Computed values

1. tetragonal MgLa2Ir3Ge4 [#115], Cd substitutional on Mg (CdMg), 1 in 4: r²SCAN substitution energy E_sub 0.6 eV
2. tetragonal InGa2AlSb4 [#111], Ni substitutional on Ga (NiGa), 1 in 8: PBEsol substitution energy E_sub 1.3 eV
3. monoclinic In5Ga2As7 [#8], Cd substitutional on In (CdIn) (site 4 of 5), 1 in 15: vdW-DF3-opt2 (remark: doubtful: it includes the strain energy of another functional's geometry) substitution energy E_sub 0.7 eV
4. orthorhombic TiV2Si6 [#21], Nb substitutional on vanadium (Nb_V), 1 in 8: r²SCAN substitution energy E_sub -0.1 eV